Si3H8* on Si-terminated TaSi2(10-12) precovered by CH3O* at 7.9 nm⁻², in-plane cell area 1.53 nm²; RPBE//rev-vdW-DF2 (remark: the layer has a lower arrangement that the search missed; the search may have missed a lower arrangement of the layer; may include a further rebuilding of the surface; a rough estimate, and no saddle; the path's top lies elsewhere); energy to press the molecule through the layer, relative to the gas 3.65 eV